Calculated properties

orthorhombic AuBiAs6P8 [#62] / r2SCAN / formation enthalpy 0.0 eV per atom
trigonal KIn2S3 [#164] / r2SCAN+rVV10 / formation enthalpy -1.0 eV per atom
triclinic Ni2P3S [#2] / r2SCAN / formation enthalpy -0.4 eV per atom
monoclinic KMo3O9 [#12] / r2SCAN+U / formation enthalpy -1.9 eV per atom
LiThSi [P-62m] / r2SCAN / formation enthalpy -0.5 eV per atom
α-calcium borohydride [#70] / r2SCAN / formation enthalpy -0.4 eV per atom
Ag3O [P-3m1] / r2SCAN / formation enthalpy 0.0 eV per atom
cubic Li2CuGe [#216] / r2SCAN / formation enthalpy -0.3 eV per atom
La6BiO6(SeO3)2(OH)Se2 [P1] / r2SCAN / formation enthalpy -2.6 eV per atom
LiBa2CuTe4 [P-4m2] / r2SCAN+rVV10 / formation enthalpy -1.2 eV per atom
tetragonal BaLa2ZnO5 [#140] / PBEsol / formation enthalpy -2.9 eV per atom
TiRuH [P4/mmm] / r2SCAN / formation enthalpy -0.4 eV per atom